a Si dangling bond (backed by three Si) near the interface of Al-doped HfO2/SiO2 on Si(001) (0.7 Å into the Si from interface 4, the lower (001) face of Si against SiO2) was studied in HSE06 hybrid DFT (remark: one site in one model; this method failed its lab check), where its vertical level above valence band of Si (charge 0 to -1) equals 1.22 eV, its relaxation energy after the vertical transition (charge 0 to -1) equals 0.25 eV, its vertical level above valence band of Si (charge -1 to 0) equals 0.61 eV, its relaxation energy after the vertical transition (charge -1 to 0) equals 0.36 eV and its mass-weighted displacement ΔQ between the charge states (0/-1) equals 2.7 amu^½ Å.
An In atom (bonded to 5 O; 3.34 Å from the defect) at interstitial H (charge -1; as a hydroxyl; nearest metals Zn at 2.6 Å, In at 2.8 Å, Ga at 2.9 Å, Ga at 2.9 Å and In at 3.1 Å) in low-density amorphous InGaZnO4 (5.53 g/cm³) was studied in LAK on r2SCAN geometries (remark: such values missed their lab check, which had only other elements; a learned potential made the glass; it may ionize in a larger cell; metals trap two of the electrons, and in HSE06 such forms are almost never as stable as charge +1), where its quadrupole coupling C_Q of ¹¹⁵In equals -343 MHz.